Computed values

## Cl diffusion along the coincidence interface of Cu(111) with bcc Ta(110), matched at 14:10 surface cells, rotated by 10.2°, Ta strained by 3.1% and -2.7%
PBEsol results
remark: the same calculation in r2SCAN missed its lab check; an idealized interface
Em of the substitutional Cl–Cu vacancy pair along [-101]: 2.18 eV
Em of the substitutional Cl–Cu vacancy pair along [1-21]: 2.18 eV
barrier to chlorine migration by an interstitial or interstitialcy mechanism along [-101]: 1.76 eV
barrier to chlorine migration by an interstitial or interstitialcy mechanism along [1-21]: 1.76 eV

## grain boundary diffusion of Cl along the Σ3(111)[1-10] symmetric tilt boundary of fcc Cu
r2SCAN results
remark: this method missed its lab check
Em of the substitutional Cl–Cu vacancy pair along [1-10]: 1.10 eV
Em of the substitutional Cl–Cu vacancy pair along [11-2]: 1.10 eV